compound, space group, case, method, remark, formation energy [eV]
MnFe6Ga, P-6m2, "neutral He in an interstitial position, 24-atom cell, from the pure elements", DFT (PBEsol), doubtful, 4.6
ordered Sn0.125Ge0.75Si0.125, Cm, "neutral Si monovacancy (next to 4 Ge), 48-atom cell, from the pure elements", DFT (PBEsol), doubtful: it relaxed to a cell whose proportions differ from the given one's by over 8%, 2.0
Pt9AuCu2, P4/mmm, "neutral Pt monovacancy (site 2 of 4), 48-atom cell, from the pure elements", SOGGA, doubtful: it includes the strain energy of another functional's geometry, 2.2
KRuO3, R-3, "neutral Ru monovacancy, 70-atom cell, from the pure elements", HSE06 hybrid DFT, doubtful: it includes the strain energy of another functional's geometry, 4.7
ScPt2Sn, P63/mmc, "neutral Sc interstitial, 32-atom cell, from the pure elements", MACE-MPA-0 (machine-learned potential), -, -0.2
Sc5SbTe5, P-1, "neutral Sb-on-Te antisite defect (site 2 of 3), 33-atom cell, from the pure elements", DFT-LDA, doubtful: it includes the strain energy of another functional's geometry, 0.7
Au3Ag3In2, P3m1, "neutral Ag-on-In antisite defect (next to 3 Ag and 6 In), 32-atom cell, from the pure elements", DFT (PBEsol), doubtful, -0.5
In2Ga4N5As, P3, "neutral In monovacancy (4-fold site), 36-atom cell, from the pure elements", r2SCAN meta-GGA, -, 6.2
SrZnSbF, P4/nmm, "neutral Sb vacancy, 32-atom cell, from the pure elements", r2SCAN meta-GGA, doubtful, 2.1
YPdAuAg, I-4m2, "neutral Y monovacancy, 32-atom cell, from the pure elements", r2SCAN meta-GGA, -, 2.9
RhPt, I41/amd, "neutral Pt monovacancy, 32-atom cell, Pt-rich", mBEEF, doubtful: it includes the strain energy of another functional's geometry, 1.6
Ti2Si, P31m, "neutral Si vacancy (site 2 of 2), 27-atom cell, Si-rich", DFT (PBEsol), -, 3.7